DFT results

[SevenNet-0 (machine-learned potential)] tetragonal Zr2N2O (I4/mmm): shear modulus (VRH average) = 27.47 GPa, Young's modulus (Voigt–Reuss–Hill average) = 77.04 GPa, elastic stiffness c11 = 147.2 GPa, elastic stiffness c12 = 107.9 GPa, elastic stiffness c13 = 118.7 GPa, elastic stiffness c33 = 242.6 GPa
[DFT-r2SCAN] melilite-type strontium magnesium disilicate, magnesium-site gold, 1 in 4: total magnetic moment per cell = 1 μ_B, maximum local spin moment = 0.329 μ_B
[SCAN] In3GaAl4P8 (P3m1), neutral Ga-on-In antisite (site 1 of 3), 48-atom cell: theoretical largest gap near EF = 1.216 eV, theoretical HOMO-LUMO energy gap ΔEHL = 1.216 eV
[DFT-r2SCAN] In3Ga5As8 (Pm): lattice constant a = 7.157 Å, lattice parameter b = 4.120 Å, cell parameter along the c axis = 13.67 Å
[DFT-PBEsol] trigonal ScAl2B3N6 (P31m): theoretical Eg = 3.47 eV
[HSE06+D3(BJ)] TaPt3Se8 (P-3m1): density of states within about 0.4 eV of the Fermi energy = 0.157 states/eV per atom
[DFT-PBEsol] rutile vanadium dioxide (P42/mnm), oxygen-site selenium, 6.25% Se: density of states within about 0.4 eV of the Fermi energy = 0.500 states/eV per atom, spin polarization near the Fermi level = 37.93 %, total magnetic moment per cell = 3.791 μ_B, maximum local spin moment = 1.037 μ_B
[DFT-HSE06] tetragonal YPd5Al2 (I4/mmm), (100) slab, 4.1 Å film: work function Φ = 4.10 eV
[DFT-PBEsol] tetragonal Ti12AgIn3 (P4/mmm), indium-site lead (site 2 of 2), 1 in 6: density of states within about 0.4 eV of the Fermi energy = 1.331 states/eV per atom
[DFT-r2SCAN] rhombohedral Hf2NbMoC4 (R3m), (11-20) slab, 4.8 Å film: theoretical Eg = 0.00 eV
[DFT-r2SCAN] tetragonal TiPd8 (I4/mmm), neutral nitrogen in an interstitial position, 27-atom cell: density of states within about 0.4 eV of the Fermi energy = 0.841 states/eV per atom
[DFT-PBEsol] orthorhombic BaPtGaPbGe (Aem2): formation energy from the elements = -0.61 eV per atom
[PET-OMat-S (machine-learned potential)] W5Mo5Ge6 (P1), neutral W-on-Mo antisite (6-fold site), 32-atom cell, from the pure elements: defect formation energy = 0.41 eV
[DFT-HSE06] monoclinic CaEuPBr (P2/m): magnetization M = 1.75 μB per atom
[DFT-r2SCAN] Sc6CuTe2 (P-62m): lattice constant a = 7.769 Å, cell parameter along the c axis = 3.776 Å
[PET-OMat-S (machine-learned potential)] MoWRe2S4Te4 (Cm) (remark: doubtful: it includes the strain energy of another functional's geometry): formation energy from the elements = -0.31 eV per atom